At the ωB97X-D3(BJ) level, the product complex of the gas-phase ligand exchange Nb((CH3)3CN)(N(CH3)2)3 + AlH3 → NbH((CH3)3CN)(N(CH3)2)2 + AlH2(N(CH3)2) (singlet) shows a Nb–N distance (bond broken in the reaction) of 2.27 angstrom, a Nb-N MBO (bond broken on reaction) of 0.47, an Al–H distance (bond broken in the reaction) of 4.16 angstrom, an Al-H MBO (bond broken on reaction) of 0.00, a Nb-H bond distance (bond that forms during the reaction) of 1.81 angstrom and a niobium-hydrogen bond order from Mayer analysis for the bond that the reaction forms of 0.92. At the ωB97X-D3(BJ) level, gaseous Nb(NtBu)Br3⁻ (doublet, anion of: tribromo(tert-butylimido)niobium) shows a distance between the niobium and nitrogen atoms of 1.742 angstrom, a distance from the niobium centre to a ligand bromine atom of 2.546 angstrom, a smallest ∠(Br–Nb–Br) of 96 degrees, a maximum Br-Nb-Br angle of 116 degrees, a narrowest Br–Nb–N angle of 105 degrees and a θ_max(Br–Nb–N) of 115 degrees. According to ωB97X-D3(BJ), the gas-phase ligand exchange Nb((CH3)3CN)(N(CH3)2)3 + BH3 → NbH((CH3)3CN)(N(CH3)2)2 + BH2N(CH3)2 has a first reactant's reacting Nb–N bond length of 2.00 angstrom, a first-reactant Mayer bond order for the Nb–N bond that undergoes reaction of 0.85, a Hirshfeld partial charge on the Nb atom of the first reactant of 0.78 e, a length of the reacting B–H bond in the second reactant of 1.20 angstrom, a Mayer bond index for the B-H bond that reacts in the second reactant of 0.98 and a Hirshfeld (stockholder) charge of boron in the second reactant of 0.18 e. At the ωB97X-D3(BJ) level, gaseous Nb(NEt2)⁺ (quartet, rearranged, cation of: (diethylamido)niobium) shows a distance between the niobium and nitrogen atoms of 1.890 angstrom.